First-principles data

Calculations on Mg4IrCu (I422) with r2SCAN (remark: metallic, and in good metals electrons carry most of the heat) yield an electronic thermal conductivity κ_e at room temperature estimated using the Wiedemann-Franz law of 38 W m⁻¹ K⁻¹, a B/G of 1.84, a longitudinal sound velocity of 4.82 km/s, a speed of sound (transverse waves) of 2.71 km/s, a mean sound speed of 3.01 km/s, a Debye temperature of 342 K and a glass limit of κ_lat of 0.83 W m⁻¹ K⁻¹.
Calculations on C10H6N4O4S2 (P21/c) with r2SCAN+rVV10 yield a C–H nearest-neighbor distance of 1.08 Å, an O–N nearest-neighbor distance of 1.23 Å, a C–N nearest-neighbor distance of 1.33 Å, a C–C nearest-neighbor distance of 1.37 Å and a C–S nearest-neighbor distance of 1.75 Å.
With r2SCAN+rVV10, we obtain for Sr2NBr (P63/mmc) an avg. Bader charge (Sr) of 1.42 e, an avg. Bader charge (N) of -2.01 e and an avg. Bader charge (Br) of -0.84 e.
Calculations on CuS2 (Pnnm) with r2SCAN yield an interband imaginary permittivity ε″ at 0.5 eV of 14, an interband imaginary permittivity ε″ at 0.75 eV of 13, an interband imaginary permittivity ε″ at 1 eV of 8.4, an interband imaginary permittivity ε″ at 1.25 eV of 5.1, an interband imaginary permittivity ε″ at 1.5 eV of 3.9 and an interband imaginary permittivity ε″ at 2 eV of 1.3.